Calculated properties

Formula & Symmetry & Case & Theory & Remark & Result \\
\hline
(100)-oriented LaRhNiSnSb surface & P4/nmm, no. 129 & 8.8 Å thin film & HSE06 & - & WF 4.01 eV \\
Ba3TiFe2O9 & P-3m1 & - & LDA+U & doubtful: the moment doesn't fit the electron count, so bands are partly filled on this k-mesh & largest atomic spin magnetic moment 3.632 μ_B \\
delta-Pd$_2$Al$_3$ & P$\bar{3}$m1, no. 164 & substitutional Nb on the Pd site (Nb$_{Pd}$), 1 out of 18 & BLYP & - & D(E) averaged from about 0.4 eV below to about 0.4 eV above E$_F$ 0.325 states/eV per atom \\
calcium gold phosphide CaAuP & P6$_3$/mmc, no. 194 & substitutional As on the P site (As$_{P}$), 1 out of 8 & WC & - & substitution energy 0.18 eV \\
magnesium vanadium oxide MgVO$_3$ & Cmcm, no. 63 & substitutional Mo on the vanadium site (Mo$_{V}$), 1 out of 6 & r²SCAN & - & lattice parameter a 5.265 Å; unit cell dimension b 10.16 Å; cell length c 5.241 Å; mean dopant–nearest-neighbour distance 1.721 Å; change in cell volume per atom 1.173 % \\
MgZn4Se4Te & Cm & (010) surface, 6.1 Å film & HSE06 & - & surface energy γ 0.38 J m⁻² \\
Pt2Cu3 & P42/m & (110) surface, 8.2 Å film & r²SCAN+SOC & - & WF 4.81 eV \\
SbBO3 & - & sheet & HISS & - & electron affinity χ 1.52 eV \\
(11$\bar{2}$0)-oriented LaOH surface & R$\bar{3}$m, no. 166 & 10.0 Å thin film & HSE06 & - & ionization energy 4.57 eV \\
magnesium lanthanum nickel arsenide MgLaNi$_2$As$_2$ & P$\bar{3}$m1, no. 164 & - & r²SCAN & - & volume per atom 17.3 Å^3/atom \\
beryllium mercury telluride BeHg$_2$Te$_3$ & P3m1, no. 156 & substitutional Ag on the Hg site (Ag$_{Hg}$) (site 2 of 4), dopant: Ag, 6.25% & r²SCAN & - & lattice parameter a 4.395 Å; cell length c 22.10 Å; average distance from the dopant site to its 4 nearest neighbors 2.739 Å; change in cell volume per atom -0.955 % \\
WIrCo2 & Cmcm & - & HSE06 & - & magnetization M 0.54 μB per atom \\
calcium rhodium phosphide CaRhP & P2$_1$3, no. 198 & (001) surface plane, 12.3 Å thin film & HSE06 & - & WF 3.82 eV \\
Co-Ir-Pt-Al compound Co$_2$IrPtAl$_{12}$ & Pm, no. 6 & - & r²SCAN & - & magnetization M 0.18 μB per atom \\
lanthanum silver silicide La$_2$AgSi$_2$ & C2/m, no. 12 & (010) surface plane, 4.4 Å thin film & PBEsol & - & WF 2.64 eV \\
CaMg2LaAg4 & R-3m & neutral Ag vacancy (14-fold site), 32-atom cell & r²SCAN & - & average nearest-neighbor outward relaxation at the defect site 0.018 Å; maximum atomic displacement in the host lattice 0.238 Å \\